{"compound": "Ru(EtCp) adsorbed on Ru(10-15)", "method": "rev-vdW-DF2", "remark": "this method missed its lab check", "formation energy with Ru(s), CH4(g) and H2(g) as reference states [eV]": 4.34}
{"compound": "CNH2(ads) on Mo(111)", "method": "rev-vdW-DF2", "remark": "this method missed its lab check", "ΔEf (vs. CH4(g), NH3(g), H2(g)) [eV]": 0.51}
{"compound": "O-site F dopant in a-InGaZnO4", "system": "O site, original bond lengths Ga–O 1.90 Å, Zn–O 2.13 Å, In–O 2.18 and 2.25 Å, EF at the CBM, referenced to ½F2 and ½O2", "method": "hybrid DFT (HSE06)", "remark": "a learned potential made the glass; not checked against measurements; one site in one model", "energy required to form the defect in charge state +1 [eV]": -0.73, "energy required to form the defect in charge state -1 [eV]": 0.38}
{"compound": "OH adsorbed on Cl-precovered Rh(111) with 6.0 Cl atoms per nm²", "system": "slab cell with a surface area of 1.01 nm²", "method": "RPBE//rev-vdW-DF2", "remark": "the same calculation in rev-vdW-DF2 missed its lab check on clean surfaces", "E_f (vs. H2O(g), H2(g)) [eV]": 0.78, "weakening of adsorption relative to the clean surface (positive if weaker) [eV]": 0.25}